Calculated properties

DFT-r2SCAN gives CuNiMn4Se8 in F-43m a d_NN(Ni–Se) of 2.34 Å, a d_NN(Cu–Se) of 2.37 Å and a d_NN(Mn–Se) of 2.54 Å.
DFT-r2SCAN gives In2O7Pt2 in Fd-3m, no. 227 a d_NN(Pt–O) of 1.99 Å and a d_NN(In–O) of 2.16 Å.
r2SCAN+rVV10 predicts that Hf4SnTe5 in C2/m, no. 12 has a d_NN(Hf–Sn) of 2.82 Å and a d_NN(Hf–Te) of 2.83 Å.
DFT-r2SCAN predicts that Au4GaSr in Cmcm, no. 63 has a d_NN(Au–Ga) of 2.55 Å, an Au–Au nearest-neighbor distance of 2.76 Å and a d_NN(Sr–Au) of 3.10 Å.
DFT-r2SCAN gives As2LaZn2 in P-3m1, no. 164 a d_NN(Zn–As) of 2.54 Å and a d_NN(La–As) of 3.12 Å.
DFT-r2SCAN gives BaNiSi3 in Cmcm, no. 63 a d_NN(Ni–Si) of 2.33 Å and a d_NN(Ba–Si) of 3.25 Å.
DFT-r2SCAN predicts that Au5CdLi6 in Immm, no. 71 has a d_NN(Li–Au) of 2.63 Å and a d_NN(Li–Cd) of 2.78 Å.
DFT-r2SCAN predicts that Cu2Ge2Mg2Sr in R-3m, no. 166 has a d_NN(Cu–Ge) of 2.48 Å, a d_NN(Mg–Cu) of 2.71 Å and a d_NN(Sr–Ge) of 3.32 Å.
r2SCAN+rVV10 predicts that AtBi2Cs5 in I4/mcm, no. 140 has a Bi–Bi nearest-neighbor distance of 3.14 Å, a d_NN(Cs–Bi) of 3.81 Å and a d_NN(Cs–At) of 4.03 Å.
DFT-r2SCAN predicts that B20InNi21 in Pm-3m, no. 221 has a B–B nearest-neighbor distance of 1.75 Å, a d_NN(Ni–B) of 2.00 Å and a d_NN(Ni–In) of 2.92 Å.
DFT-r2SCAN predicts that GeMnPd in Pnma, no. 62 has a d_NN(Pd–Ge) of 2.46 Å and a d_NN(Mn–Ge) of 2.67 Å.
DFT-r2SCAN predicts that AlAu5Mg4 in P4/mmm, no. 123 has a d_NN(Au–Al) of 2.73 Å and a d_NN(Mg–Au) of 2.83 Å.
DFT-r2SCAN gives NiSb3Zr5 in P6_3/mcm, no. 193 a d_NN(Zr–Ni) of 2.63 Å, a Zr–Zr nearest-neighbor distance of 2.89 Å and a d_NN(Zr–Sb) of 2.95 Å.
r2SCAN+rVV10 predicts that Eu4OSb2 in I4/mmm, no. 139 has a d_NN(Eu–O) of 2.42 Å and a d_NN(Eu–Sb) of 3.27 Å.
DFT-r2SCAN predicts that HfRhSc2 in P4/mmm, no. 123 has a d_NN(Sc–Rh) of 2.78 Å and a d_NN(Sc–Hf) of 3.20 Å.
DFT-r2SCAN predicts that Ni2Pd5W in Pbam, no. 55 has a d_NN(Ni–Pd) of 2.59 Å, a d_NN(W–Ni) of 2.63 Å and a d_NN(W–Pd) of 2.64 Å.
DFT-r2SCAN predicts that Pt2CdSi in Pmmn has a d_NN(Pt–Si) of 2.40 Å and a d_NN(Pt–Cd) of 2.85 Å.
DFT-r2SCAN predicts that LaYSc2 in Amm2 has a Sc–Sc nearest-neighbor distance of 3.15 Å, a d_NN(Y–Sc) of 3.42 Å and a La–La nearest-neighbor distance of 3.46 Å.
DFT-r2SCAN gives Ag4Ca2GaZn3 in P-4m2, no. 115 a d_NN(Ag–Zn) of 2.54 Å, a d_NN(Ag–Ga) of 2.64 Å and a d_NN(Ca–Ag) of 3.23 Å.
DFT-r2SCAN gives MoPtRh in Imm2, no. 44 a d_NN(Mo–Rh) of 2.71 Å and a d_NN(Rh–Pt) of 2.72 Å.
DFT-r2SCAN gives La3In4Ge in I4/mcm an In–In nearest-neighbor distance of 2.93 Å and a d_NN(La–Ge) of 3.04 Å.
DFT-r2SCAN predicts that Tl2HAsO4 in P1 has a d_NN(H–O) of 1.02 Å, a d_NN(As–O) of 1.67 Å and a d_NN(Tl–O) of 2.53 Å.
DFT-r2SCAN gives Mg4Sr3 in I4/mmm, no. 139 a Mg–Mg nearest-neighbor distance of 3.14 Å and a d_NN(Sr–Mg) of 3.66 Å.
DFT-r2SCAN predicts that Ag2GaMnS4 in I-4, no. 82 has a d_NN(Ga–S) of 2.28 Å, a d_NN(Mn–S) of 2.34 Å and a d_NN(Ag–S) of 2.52 Å.